Simulation summary

## RbScTe2 (R-3m), Bi substituting for Te, 1 in 14
LDA results
remark: doubtful: it includes the strain energy of another functional's geometry
substitution energy E$_{sub}$: 2.01 eV

## PdIn (Pm$\bar{3}$m, No. 221), substitutional Y impurity at the In site, substituted fraction x = 1/16
PET-OMat-S (machine-learned potential) results
substitution energy E$_{sub}$: -1.31 eV

## Cd3SeTe2 (Cc), I substituting for Se, 1 in 6
PET-OMat-S (machine-learned potential) results
substitution energy E$_{sub}$: 0.35 eV

## TiAu$_{2}$ (I4/mmm, No. 139), substitutional Si impurity at the Au site, substituted fraction x = 1/18
SevenNet-0 (machine-learned potential) results
substitution energy E$_{sub}$: 0.30 eV

## ferroelectric LiNbO3 (R3c), Ge substituting for Nb, 1 in 8
HSE06 results
remark: doubtful: it includes the strain energy of another functional's geometry
substitution energy E$_{sub}$: 7.27 eV

## Ag$_{5}$In (R3m, No. 160), substitutional Zn impurity at the In site, substituted fraction x = 1/4
HSE06 results
remark: doubtful: it includes the strain energy of another functional's geometry
substitution energy E$_{sub}$: -0.19 eV

## NiAlGe (F$\bar{4}$3m, No. 216), substitutional Co impurity at the Ni site, substituted fraction x = 1/8
r2SCAN results
substitution energy E$_{sub}$: 0.63 eV

## molybdenum mononitride (P6$_{3}$/mmc, No. 194), substitutional Sr impurity at the Mo site (site 1 of 2), substituted fraction x = 1/16
HSE06 results
substitution energy E$_{sub}$: 1.97 eV